{"compound": "Ba3InAsP2", "space_group": "#64", "system": "light: sun, lifetime: 1, gap: HSE06, bands: semilocal", "method": "AMSET (on r²SCAN's bands)", "μe in the photovoltaic cell [cm2/V·s]": 18.3, "hole mobility (μh) of the cell's absorber [cm2/V·s]": 10.2}